Task: estimate the hybrid DFT (HSE06) result for Rb2CeSc2Se6 in C2/m, No. 12.
Answer: calculated E_gap 1.94 eV

Task: estimate the r2SCAN+rVV10 result for Cs3ThU2Te6 in C2/m, No. 12.
Answer: net magnetization 0.56 μB per atom

Task: estimate the DFT (r2SCAN) result for Rb3NaCa2F9 in P-3m1, No. 164.
Answer: electric field gradient (EFG) Vzz at sodium nuclei -0.03 ×10²¹ V/m², electric field gradient (EFG) Vzz at calcium nuclei -0.34 ×10²¹ V/m², quadrupole asymmetry parameter for calcium 0.00, absolute value of the nuclear quadrupole coupling constant of calcium 0.332 MHz and highest Ca NQR frequency 0.071 MHz

Task: estimate the DFT (r2SCAN) result for AcFeIO6 in P312.
Answer: effective hole mass parallel to the ab plane 5.2 m0

Task: estimate the r2SCAN+rVV10 result for Ca4LaTe5 in I4/mmm, No. 139.
Answer: ΔHf -1.89 eV per atom

Task: estimate the r2SCAN shifted to the HSE06 gap result for BaAg2TiS4 in I222, No. 23.
Answer: refractive index at 589 nm for light polarized along a 2.87, refractive index along the b axis at 589 nm 3.00 and refractive index for 589 nm light polarised parallel to the c-axis 2.63

Task: estimate the DFT (r2SCAN) result for Eu3InO6 in Cmc21, No. 36.
Answer: opposite-spin valence band edge below the VBM 0.99 eV and energy separation between the spin-up and spin-down conduction band minima 2.03 eV

Task: estimate the DFT (r2SCAN) result for Ag2CuF5 in Pbam, No. 55.
Answer: magnetisation μ0M 0.24 T and spin polarization ratio at the Fermi level -100 %

Task: estimate the DFT (r2SCAN) result for Ca2YIrO6 in P21/c.
Answer: shortest Ir–O bond length 1.96 angstrom, shortest Y–O bond length 2.21 angstrom and shortest Ca–O bond length 2.35 angstrom

Q: What does DFT (r2SCAN) give for PdCuGe in C2/m, No. 12?
A: The interband imaginary permittivity ε″ at 3 eV is 11 and the interband imaginary permittivity ε″ at 5 eV is 8.0.

Task: estimate the r2SCAN+rVV10 result for La4Sb2AsP in P2/m, No. 10.
Answer: occupation n_5d per La atom 1.9, occupation n_4f per La atom 0.2, barycentre of the filled part of the La 4f band referenced to the Fermi energy -1.22 eV, occupation n_5s per Sb atom 1.5, barycentre of the filled part of the Sb 5s band referenced to the Fermi energy -8.30 eV and occupation n_5p per Sb atom 3.8

Q: What does DFT (r2SCAN) give for IrZn6 in Cmmm, No. 65?
A: The interband imaginary permittivity ε″ at 0.5 eV is 39, the interband imaginary permittivity ε″ at 0.75 eV is 37, the interband imaginary permittivity ε″ at 1 eV is 30, the interband imaginary permittivity ε″ at 1.25 eV is 23, the interband imaginary permittivity ε″ at 1.5 eV is 17 and the interband imaginary permittivity ε″ at 2 eV is 12.

Q: What does DFT (r2SCAN) give for Mg3Sc4S8 in C2/m, No. 12?
A: The bulk modulus B is 80 GPa.

Q: What does DFT (r2SCAN) give for AgZnF6 in P-31c, No. 163?
A: The CBM effective mass is 4.60 m0.

Q: What does hybrid DFT (HSE06) give for C19H16O in Cc?
A: The calculated E_gap is 3.08 eV.

Task: estimate the DFT (r2SCAN) result for YAu2Ga2 in I4/mmm, No. 139.
Answer: interband imaginary permittivity ε″ at 0.5 eV 45, interband imaginary permittivity ε″ at 0.75 eV 30, interband imaginary permittivity ε″ at 1 eV 26, interband imaginary permittivity ε″ at 1.25 eV 23, interband imaginary permittivity ε″ at 1.5 eV 18 and interband imaginary permittivity ε″ at 2 eV 11

Q: What does DFT (r2SCAN) give for Ca6AgAu2 in Immm, No. 71?
A: The occupation n_4d per Ag atom is 9.9, the barycentre of the filled part of the Ag 4d band referenced to the Fermi energy is -4.68 eV, the occupation n_5d per Au atom is 9.8 and the barycentre of the filled part of the Au 5d band referenced to the Fermi energy is -4.96 eV.

Task: estimate the DFT (r2SCAN) result for Zr2Ni9Cu in P4/mmm, No. 123.
Answer: magnetisation μ0M 0.14 T and spin polarization ratio at the Fermi level -50 %

Task: estimate the DFT (r2SCAN) result for HfTiPdCu in P4mm, No. 99.
Answer: 450 nm reflectance 54 %, 550 nm reflectance 57 %, 633 nm reflectance 51 % and 650 nm reflectance 50 %

Q: What does r2SCAN shifted to the HSE06 gap give for LaInTeO6 in P312, No. 149?
A: The ordinary index no at 589 nm (E ⊥ c) is 1.91 and the refractive index for 589 nm light polarised parallel to the c-axis is 1.88.

Task: estimate the DFT (r2SCAN) result for Sc2GaGe2 in P4/mbm, No. 127.
Answer: mean atoms-in-molecules (AIM) charge on Sc 1.49 e, mean atoms-in-molecules (AIM) charge on Ga -0.35 e and mean atoms-in-molecules (AIM) charge on Ge -1.31 e

Q: What does DFT (r2SCAN) give for RbFeCoP2 in I-4m2, No. 119?
A: The shortest Co–P bond length is 2.21 angstrom, the shortest Fe–P bond length is 2.21 angstrom and the shortest Rb–P bond length is 3.49 angstrom.

Task: estimate the DFT (r2SCAN) result for Ca2RuPt3Si4 in P-4m2, No. 115.
Answer: Fermi-level DOS including spin-orbit effects 0.40 per eV per atom and spin-orbit-corrected cohesive energy E_coh 5.42 eV per atom

Task: estimate the DFT (r2SCAN) result for Pd2PtCu2Au2 in C2/m, No. 12.
Answer: C44 65.6 GPa, C55 40.8 GPa, C66 68.9 GPa, C15 -12.1 GPa, C25 -6.5 GPa and C35 20.0 GPa